Simulation summary

When a bilayer of GaSe-type GaInS2 (S-Ga-In-S from the bottom) on PtSe2 in AbC BaaB stacking (sites labeled bottom to top, uppercase for anions and lowercase for cations, strained to the same lattice parameter) is calculated with DFT (LDA) (remark: not checked against measurements), the energy relative to AbC AccA stacking is -1.24 meV per unit cell, the vertical separation between the closest atomic planes of neighboring layers is 2.861 Å, the electrostatic potential difference (vacuum above minus vacuum below) is -331.4 mV, the in-plane rigid-layer mode frequency is 17.6 1/cm and the rigid-layer LBM frequency is 28.3 1/cm.